First-principles data

arsenopyrite-type RuSbTe (space group P21/c)
functional: DFT (r2SCAN)
crystallographic density D_x: 8.64 g cm⁻³
energy above the convex hull of competing phases: -37 meV atom⁻¹
cohesive energy of the solid: 4.08 eV/atom
experiment: density = 8.87 g/cm³ (arsenopyrite type, 298 K, X-ray density)

YAs5O14 (space group Pnma)
functional: DFT (r2SCAN)
crystallographic density D_x: 3.98 g cm⁻³
energy above the convex hull of competing phases: 61 meV atom⁻¹
cohesive energy of the solid: 4.48 eV/atom

9R-BaGeO3 (space group R-3m)
functional: DFT (r2SCAN)
crystallographic density D_x: 6.56 g cm⁻³
energy above the convex hull of competing phases: 92 meV atom⁻¹
cohesive energy of the solid: 5.30 eV/atom
experiment: BaGeO3 (hexagonal): density = 4.73 g/cm³

B20 RuGe
functional: DFT-PBEsol
crystallographic density D_x: 10.24 g cm⁻³
energy above the convex hull of competing phases: 11 meV atom⁻¹

Mg4AuHg (space group Pmc21, No. 26)
functional: DFT (r2SCAN)
crystallographic density D_x: 6.94 g cm⁻³
energy above the convex hull of competing phases: 4 meV atom⁻¹
cohesive energy of the solid: 2.16 eV/atom
Fermi-level density of states: 0.27 per eV per atom

PdPS (space group Pbcn, No. 60)
functional: r2SCAN+rVV10
crystallographic density D_x: 5.19 g cm⁻³
energy above the convex hull of competing phases: -61 meV atom⁻¹
cohesive energy of the solid: 4.19 eV/atom
experiment: density = 5.13 g/cm³ (single crystal, directly measured)

pyrochlore Tb2Ti2O7
functional: DFT (r2SCAN)
crystallographic density D_x: 6.74 g cm⁻³
energy above the convex hull of competing phases: 16 meV atom⁻¹
experiment: density = 6700 kg/m³

LaBiO2I2 (space group Pmma, No. 51)
functional: r2SCAN+D4
crystallographic density D_x: 6.77 g cm⁻³
energy above the convex hull of competing phases: 1 meV atom⁻¹